Formula	Space group	System	Functional	ΔE_f [eV]
Zr2Cu2Ga3	P21/m	neutral Zr interstitial, 28-atom cell, from the pure elements	r²SCAN	3.1